* diamond cubic elemental silicon (Fd-3m), substitutional Al dopant, minimum-energy configuration at every charge state: DD-r2SCAN elastic dipole P at charge -1, Fermi level at the valence band maximum, with Pij = P δij (positive for expansion of the host) 3.3 eV